Computed values

compound  case  functional  remark  result
Lu-substituted m-phase HfO$_{2}$ (P21/c) with a Lu cation fraction of 6.25% and a compensating O-vacancy fraction of 1.56%  Hf$_{30}$Lu$_{2}$O$_{63}$ SQS supercell, one configuration, matched to the polar phase's (111) plane at +2% biaxial strain, own lowest-energy orientation  r2SCAN meta-GGA  not checked against measurements  tr(ε^S)/3 (static, relative) 18.3; ε$_{⊥}$ at constant strain (long axis ≈55°, twofold axis ≈55° to the film normal, normal within the obtuse monoclinic angle) 18.9; tr(ε$_{∞}$)/3 4.62; smallest principal component of the clamped static dielectric tensor 15.3; intermediate principal static dielectric constant (strain-clamped) 19.2; highest principal component of the static clamped-strain permittivity 20.4
t-HfO$_{2}$ (space group P42/nmc) co-doped with 3.12% La and 3.12% Y on cation sites plus 1.56% compensating V_O per O site  0 GPa, Hf$_{30}$LaYO$_{63}$ quasirandom supercell, single configuration  r2SCAN meta-GGA  the same calculation in r2SCAN+rVV10 missed its lab check; the tetragonal cell is distorted, and is tetragonal only on average  tr(ε^S)/3 (static, relative) 30.5; smallest principal component of the clamped static dielectric tensor 21.9; intermediate principal static dielectric constant (strain-clamped) 32.2; highest principal component of the static clamped-strain permittivity 37.4
anatase-phase TiO$_{2}$ in which 1 Lu and 1 Ta replace Ti atoms in a cell of 16 formula units  lowest-energy configuration found, zero stress, SG Pm, ideal anatase axes a ≤ b, single-domain, 0 K, strain held fixed  DFT (PBEsol)  the same calculation in r2SCAN+rVV10 missed its lab check; the cell is polar, so this may be a frozen ferroelectric's response  average static dielectric constant 66.8; static dielectric constant along a 65.2; static permittivity in the b direction 109; static dielectric constant along c 26.6
polar o-ZrO$_{2}$ co-doped with cation-site Sc (6.25%) and anion-site H (3.12%)  0 GPa, Zr$_{30}$Sc$_{2}$O$_{62}$H$_{2}$ quasirandom supercell, single configuration  r2SCAN meta-GGA  -  tr(ε^S)/3 (static, relative) 25.1; static dielectric constant along the long a axis at fixed strain 21.3; clamped static relative permittivity along b 26.6; static relative permittivity ε$_{r}$ along the polar c-axis at constant strain 27.5
tetragonal (P42/nmc) ZrO2 with Y on 12.5% of the cation sites and compensating vacancies on 3.12% of the O sites  clamped to the polar phase's (001) plane at 0% biaxial strain, in its own lowest orientation, one quasi-random Zr28Y4O62 cell  DFT-LDA  the same calculation in r2SCAN+rVV10 missed its lab check; linear only in small fields  tr(ε^S)/3 (static, relative) 36.0; ε$_{⊥}$ at constant strain (4-fold axis in-plane) 39.2; smallest principal component of the clamped static dielectric tensor 27.8; intermediate principal static dielectric constant (strain-clamped) 35.9; highest principal component of the static clamped-strain permittivity 44.4
(Y, P)-codoped t-HfO$_{2}$ (P42/nmc) with dopants on 6.25% and 6.25% of cation sites, respectively  0 GPa, Hf$_{28}$Y$_{2}$P$_{2}$O$_{64}$ quasirandom supercell, single configuration  DFT (PBEsol)  the same calculation in r2SCAN+rVV10 missed its lab check; the tetragonal cell is distorted, and is tetragonal only on average  tr(ε^S)/3 (static, relative) 32.1; smallest principal component of the clamped static dielectric tensor 23.2; intermediate principal static dielectric constant (strain-clamped) 35.3; highest principal component of the static clamped-strain permittivity 37.9
perovskite-phase CaTiO$_{3}$ with Na occupying 4 of the Ca sites and Ta occupying 4 of the Ti sites in 8 formula units  one quasi-random atomic arrangement, lattice vectors frozen at their stress-free values, symmetry P1, pseudo-cubic axes a, b, c from shortest to longest, one domain at 0 K  DFT-LDA  the same calculation in r2SCAN+rVV10 missed its lab check; the perovskite cell's tilts and polarity may come from its cation order; the cell is polar, so this may be a frozen ferroelectric's response; r2SCAN+rVV10 overestimates undoped CaTiO3's permittivity  average static dielectric constant 83.1; static dielectric constant along a 90.9; static permittivity in the b direction 83.8; static dielectric constant along c 74.5
monoclinic Hf$_{0.25}$Zr$_{0.75}$O$_{2}$ (P21/c) alloyed with Si at 3.12% of the metal sites  0 GPa, Zr$_{24}$Hf$_{7}$SiO$_{64}$ quasirandom supercell, single configuration  DFT-LDA  -  tr(ε^S)/3 (static, relative) 18.6; smallest principal component of the clamped static dielectric tensor 15.5; intermediate principal static dielectric constant (strain-clamped) 19.1; highest principal component of the static clamped-strain permittivity 21.0
TiO$_{2}$:In,Li (rutile, 1 In_Ti + 1 Li_i in 16 f.u.)  lowest-energy arrangement identified, unstressed, P1, a ≤ b in the ideal rutile setting, single-domain constant-strain response at 0 K  DFT (PBEsol)  the same calculation in r2SCAN+rVV10 missed its lab check; the rutile cell can't hold a distortion that may lower it; undoped rutile TiO2 comes out much too soft  average static dielectric constant 175; static dielectric constant along a 150; static permittivity in the b direction 156; static dielectric constant along c 217
(Sr, W)-codoped t-HfO$_{2}$ (P42/nmc) with dopants on 6.25% and 6.25% of cation sites, respectively  0 GPa, Hf$_{28}$Sr$_{2}$W$_{2}$O$_{64}$ quasirandom supercell, single configuration  DFT-LDA  the same calculation in r2SCAN+rVV10 missed its lab check; the tetragonal cell is distorted, and is tetragonal only on average  tr(ε^S)/3 (static, relative) 28.0; smallest principal component of the clamped static dielectric tensor 24.4; intermediate principal static dielectric constant (strain-clamped) 28.1; highest principal component of the static clamped-strain permittivity 31.5
perovskite SrTiO3 with 4 Ba for Sr in 8 formula units  one quasi-random cell, (111) film clamped to the lattice of SrRuO3, space group Cc, pseudocubic axes a ≤ b ≤ c, single domain at 0 K and fixed strain  r2SCAN+rVV10 with PBEsol's Born charges and ε∞  this method missed its lab check; functionals disagree over twofold along one direction; for one orientation of the dopants; the cell is polar, so this may be a frozen ferroelectric's response; omits the quantum motion that keeps real SrTiO3 non-polar  average static dielectric constant 126; total (electronic + ionic) out-of-plane dielectric constant 87.7; static dielectric constant along a 127; static permittivity in the b direction 127; static dielectric constant along c 124
Sc/Ta-substituted CaTiO$_{3}$ in the perovskite structure (1 Ti-site Sc and 1 Ti-site Ta per 8 f.u.)  lowest-energy configuration found, zero stress, space group P1, pseudocubic axes a ≤ b ≤ c, single-domain response at 0 K and constant strain  DFT (PBEsol)  the same calculation in r2SCAN+rVV10 missed its lab check; functionals disagree on how polar it is; the cell is polar, so this may be a frozen ferroelectric's response; r2SCAN+rVV10 overestimates undoped CaTiO3's permittivity  average static dielectric constant 118; static dielectric constant along a 136; static permittivity in the b direction 109; static dielectric constant along c 109
ZrO$_{2}$ (polar orthorhombic, No. 29) doped with Ge and Sn on 3.12% and 3.12% of the cation sites respectively  0 GPa, Zr$_{30}$GeSnO$_{64}$ quasirandom supercell, single configuration  DFT-LDA  -  tr(ε^S)/3 (static, relative) 24.9; static dielectric constant along the long a axis at fixed strain 20.8; clamped static relative permittivity along b 26.7; static relative permittivity ε$_{r}$ along the polar c-axis at constant strain 27.0
Tb-substituted m-phase HfO$_{2}$ (P21/c) with a Tb cation fraction of 18.8% and a compensating O-vacancy fraction of 4.69%  0 GPa, Hf$_{26}$Tb$_{6}$O$_{61}$ quasirandom supercell, single configuration  r2SCAN meta-GGA  -  tr(ε^S)/3 (static, relative) 17.3; smallest principal component of the clamped static dielectric tensor 15.3; intermediate principal static dielectric constant (strain-clamped) 17.8; highest principal component of the static clamped-strain permittivity 18.8
ZrO$_{2}$ in the monoclinic P21/c structure, Sr content 3.12% of cation sites, oxygen-vacancy content 1.56% compensating and 1.56% uncompensated, per oxygen site  0 GPa, Zr$_{31}$SrO$_{62}$ quasirandom supercell, single configuration  r2SCAN+rVV10  not checked against measurements  tr(ε^S)/3 (static, relative) 20.0; tr(ε$_{∞}$)/3 5.07; smallest principal component of the clamped static dielectric tensor 16.3; intermediate principal static dielectric constant (strain-clamped) 21.1; highest principal component of the static clamped-strain permittivity 22.5
polar orthorhombic (Pca21) ZrO2 with Ga on 3.12% of the cation sites and V on 3.12% of the cation sites  stress-free, one quasi-random Zr30GaVO64 cell  r2SCAN meta-GGA  -  tr(ε^S)/3 (static, relative) 29.1; static dielectric constant along the long a axis at fixed strain 23.0; clamped static relative permittivity along b 31.4; static relative permittivity ε$_{r}$ along the polar c-axis at constant strain 33.0
Si/Ce co-substituted HfO$_{2}$ (monoclinic, P21/c) with cation fractions of 3.12% and 3.12%, respectively  0 GPa, Hf$_{30}$SiCeO$_{64}$ quasirandom supercell, single configuration  r2SCAN+rVV10  -  tr(ε^S)/3 (static, relative) 17.7; smallest principal component of the clamped static dielectric tensor 15.0; intermediate principal static dielectric constant (strain-clamped) 17.9; highest principal component of the static clamped-strain permittivity 20.3
perovskite BaTiO$_{3}$ with 2 K for Ba and 1 O vacancy per 8 formula units  T = 0 K, single domain, strain fixed at the zero-stress geometry, most favorable configuration found, SG Cm, pseudocubic a ≤ b ≤ c  DFT (PBEsol)  the same calculation in r2SCAN+rVV10 missed its lab check; the cell is polar, so this may be a frozen ferroelectric's response  average static dielectric constant 46.1; static dielectric constant along a 55.5; static permittivity in the b direction 55.5; static dielectric constant along c 27.3
Gd-substituted m-phase Hf$_{0.75}$Zr$_{0.25}$O$_{2}$ (P21/c) with a Gd cation fraction of 6.25% and a compensating O-vacancy fraction of 1.56%  0 GPa, Hf$_{23}$Zr$_{7}$Gd$_{2}$O$_{63}$ quasirandom supercell, single configuration  DFT (PBEsol)  -  tr(ε^S)/3 (static, relative) 18.6; smallest principal component of the clamped static dielectric tensor 15.7; intermediate principal static dielectric constant (strain-clamped) 19.1; highest principal component of the static clamped-strain permittivity 20.9
monoclinic (P21/c) Hf$_{0.5}$Zr$_{0.5}$O$_{2}$ with Y on 6.25% of cation sites and Cl on 3.12% of anion sites  0 GPa, Hf$_{15}$Zr$_{15}$Y$_{2}$O$_{62}$Cl$_{2}$ quasirandom supercell, single configuration  DFT (PBEsol)  -  tr(ε^S)/3 (static, relative) 19.8; smallest principal component of the clamped static dielectric tensor 16.6; intermediate principal static dielectric constant (strain-clamped) 20.8; highest principal component of the static clamped-strain permittivity 22.0
HfO$_{2}$ (polar orthorhombic, No. 29) doped with Sr and Ta on 3.12% and 6.25% of the cation sites respectively  0 GPa, Hf$_{29}$Ta$_{2}$SrO$_{64}$ quasirandom supercell, single configuration  r2SCAN+rVV10  -  tr(ε^S)/3 (static, relative) 21.8; static dielectric constant along the long a axis at fixed strain 19.5; clamped static relative permittivity along b 24.0; static relative permittivity ε$_{r}$ along the polar c-axis at constant strain 21.9
(Sr, Nb)-codoped t-HfO$_{2}$ (P42/nmc) with dopants on 3.12% and 6.25% of cation sites, respectively  0 GPa, Hf$_{29}$Nb$_{2}$SrO$_{64}$ quasirandom supercell, single configuration  r2SCAN meta-GGA  the same calculation in r2SCAN+rVV10 missed its lab check; the tetragonal cell is distorted, and is tetragonal only on average  tr(ε^S)/3 (static, relative) 30.2; smallest principal component of the clamped static dielectric tensor 22.6; intermediate principal static dielectric constant (strain-clamped) 32.5; highest principal component of the static clamped-strain permittivity 35.5
monoclinic (P21/c) HfO2 with Ca on 6.25% of the cation sites and W on 6.25% of the cation sites  stress-free, one quasi-random Hf28Ca2W2O64 cell  HSE06 hybrid DFT  -  tr(ε^S)/3 (static, relative) 18.6; smallest principal component of the clamped static dielectric tensor 15.2; intermediate principal static dielectric constant (strain-clamped) 19.5; highest principal component of the static clamped-strain permittivity 21.0
CaO in the rock-salt structure with Zn occupying 8 of the 16 Ca sites in the cell  one quasi-random atomic arrangement, lattice vectors frozen at their stress-free values, symmetry P1, pseudo-cubic axes a, b, c from shortest to longest, one domain at 0 K  DFT (PBEsol)  the same calculation in r2SCAN+rVV10 missed its lab check  average static dielectric constant 19.9; static dielectric constant along a 18.4; static permittivity in the b direction 21.7; static dielectric constant along c 19.6
Ag-doped polar orthorhombic HfO$_{2}$ (Pca2₁) with Ag on 6.25% of cation sites and charge-compensating vacancies on 4.69% of O sites  0 GPa, Hf$_{30}$Ag$_{2}$O$_{61}$ quasirandom supercell, single configuration  DFT-LDA  -  tr(ε^S)/3 (static, relative) 24.2; static dielectric constant along the long a axis at fixed strain 21.9; clamped static relative permittivity along b 23.6; static relative permittivity ε$_{r}$ along the polar c-axis at constant strain 27.1
t-phase Hf$_{0.75}$Zr$_{0.25}$O$_{2}$ (space group P42/nmc) with 6.25 cation% Si  0 GPa, Hf$_{23}$Zr$_{7}$Si$_{2}$O$_{64}$ quasirandom supercell, single configuration  r2SCAN+rVV10  this method missed its lab check; the tetragonal cell is distorted, and is tetragonal only on average; the cell is held, and may deform if free  tr(ε^S)/3 (static, relative) 40.3; smallest principal component of the clamped static dielectric tensor 19.4; intermediate principal static dielectric constant (strain-clamped) 41.3; highest principal component of the static clamped-strain permittivity 60.3
rutile TiO2 with 2 Ga for Ti and 1 W for Ti in 16 formula units  lowest arrangement found, stress-free, space group Fmm2, the ideal rutile cell's axes a ≤ b, single domain at 0 K and fixed strain  DFT (PBEsol)  the same calculation in r2SCAN+rVV10 missed its lab check; a very soft mode makes the permittivity uncertain along one axis; functionals disagree over twofold along one direction; the cell is polar, so this may be a frozen ferroelectric's response; undoped rutile TiO2 comes out much too soft  average static dielectric constant 570; static dielectric constant along a 630; static permittivity in the b direction 630; static dielectric constant along c 435
Pb-alloyed BaTiO$_{3}$ perovskite with 6 Pb on the Ba sublattice per 8 formula units  constant-strain, single-domain values at 0 K for one stress-free quasirandom P4mm structure, pseudocubic axes ordered a ≤ b ≤ c  DFT-LDA  the same calculation in r2SCAN+rVV10 missed its lab check; the cell is polar, so this may be a frozen ferroelectric's response  average static dielectric constant 188; static dielectric constant along a 263; static permittivity in the b direction 263; static dielectric constant along c 36.7
Ruddlesden-Popper phase Sr$_{4}$Hf$_{3}$O$_{10}$  (001)-oriented film under -2% biaxial strain, space group P21/c, axes of the ideal Ruddlesden-Popper cell with a ≤ b, single domain, 0 K, constant strain  DFT (PBEsol)  not checked against measurements; the Ruddlesden-Popper cell can't hold tilts that may lower it  average static dielectric constant 27.5; total (electronic + ionic) out-of-plane dielectric constant 19.8; static dielectric constant along a 31.4; static permittivity in the b direction 31.4; static dielectric constant along c 19.8
tetragonal P42/nmc phase of HfO$_{2}$ in which lanthanum replaces 12.5% of the cations, filling consecutive cation planes normal to the polar phase's b axis one at a time, and 3.12% of the oxygen atoms are removed for charge balance  fully relaxed Hf$_{28}$La$_{4}$O$_{62}$ supercell  HSE06 hybrid DFT  the same calculation in r2SCAN+rVV10 missed its lab check; the tetragonal cell is distorted, and is tetragonal only on average  tr(ε^S)/3 (static, relative) 29.8; smallest principal component of the clamped static dielectric tensor 27.1; intermediate principal static dielectric constant (strain-clamped) 30.3; highest principal component of the static clamped-strain permittivity 32.1
TiO$_{2}$:Nd,H (rutile, 1 Nd_Ti + 1 H_i in 16 f.u.)  lowest-energy arrangement identified, unstressed, P1, a ≤ b in the ideal rutile setting, single-domain constant-strain response at 0 K  r2SCAN+rVV10 with PBEsol's Born charges and ε∞  this method missed its lab check; the rutile cell is partly reconstructed; the rutile cell can't hold a distortion that may lower it; the cell is polar, so this may be a frozen ferroelectric's response; undoped rutile TiO2 comes out much too soft  average static dielectric constant 151; static dielectric constant along a 119; static permittivity in the b direction 137; static dielectric constant along c 197
Mg-doped tetragonal (P42/nmc) Hf$_{0.75}$Zr$_{0.25}$O$_{2}$ with Mg on 6.25% of cation sites and compensating vacancies on 3.12% of O sites  0 GPa, Hf$_{23}$Zr$_{7}$Mg$_{2}$O$_{62}$ quasirandom supercell, single configuration  DFT-LDA  the same calculation in r2SCAN+rVV10 missed its lab check; the tetragonal cell is distorted, and is tetragonal only on average  tr(ε^S)/3 (static, relative) 28.8; smallest principal component of the clamped static dielectric tensor 20.8; intermediate principal static dielectric constant (strain-clamped) 29.6; highest principal component of the static clamped-strain permittivity 35.9